First-principles data

Compound, Symmetry, System, expt., Functional, Remark, Result
AgIn, No. 12, "(100)-oriented surface, 12.2 Å thick film", -, PBEsol, doubtful, D(E) averaged from about 0.2 eV below to about 0.2 eV above EF 0.326 states/eV per atom
wurtzite MgTe, -, -, "band gap 3.49 eV (β, wurtzite, direct)", HSE06@PBE, -, computed minimum direct energy gap 3.136 eV
Al2SeS, -, "neutral Se vacancy in a sheet, 36-atom cell", -, HSE03, doubtful, EA 4.2 eV
SrHfCO, No. 160, "(11-20)-oriented surface, 5.2 Å thick film", -, HSE06@PBE, -, EA 2.3 eV
InGa3P2Sb2, Cm, -, -, PBEsol, -, ρ 5.147 g cm⁻³; mean distance to the closest neighbouring atom 2.456 Å; cell length a 13.76 Å; length of lattice vector b 4.164 Å; c lattice constant 7.193 Å; conventional unit cell angle β 99.84 deg
ordered InSe0.75S0.25, No. 12, "2D sheet, 1-layer slab", -, HSE06@PBE, -, computed band gap 2.4 eV
SiC, No. 51, "(100)-oriented surface, 6.0 Å thick film", "SiC (hexagonal, P63mc): mean surface energy 3 J/m²", non-SCC DFTB (tight binding), -, surface energy γ 1.3 J m⁻²
ZrPt, Cmcm, "(001) surface, 6.4 Å film", -, PBEsol, -, mean distance to the closest neighbouring atom 2.683 Å; geometric slab thickness excluding atomic radii 4.100 Å; minimum atomic pair distance r_min 2.667 Å
TaWMoP3, No. 38, "(010)-oriented surface, 6.5 Å thick film", -, PBEsol, -, mean distance to the closest neighbouring atom 2.449 Å; geometric slab thickness excluding atomic radii 5.998 Å; minimum atomic pair distance r_min 2.378 Å
PbCd4S5, No. 12, "neutral vacant sulfur site (next to 4 Cd and 2 Pb), supercell size: 30 atoms, reference: pure elements", -, LDA, doubtful: it includes the strain energy of another functional's geometry, formation energy 2.9 eV
Sn3SiGe4, Cm, "neutral O interstitial, under -0.5% of biaxial strain in the (11-20) plane (on the ordered crystal's own axes), 32-atom cell, from the pure elements", -, PBE, -, formation energy -2.4 eV
Al3As2Sb, Imm2, "(100) surface, 8.3 Å film", -, MACE-MPA-0 (machine-learned potential), -, surface energy γ 0.6 J m⁻²
SnTe, No. 166, "neutral tin on the tellurium site, biaxially strained by +0.75% in the (0001) plane, cell of 32 atoms", -, LDA, -, computed energy of the lowest unoccupied state relative to the highest occupied state 0.000 eV
Pb3Sn2Se2Te3, No. 44, "(010)-oriented surface, 12.5 Å thick film", -, PBEsol, -, EA 3.6 eV
Ag4Al, R-3m, "(10-11) surface, 7.5 Å film", -, PBEsol, -, surface energy γ 1.1 J m⁻²
PbSi5Ge6, P3m1, "Bi substituting for Si (site 3 of 5), 20% Bi", -, SCAN, -, D(E) averaged from about 0.4 eV below to about 0.4 eV above EF 0.181 states/eV per atom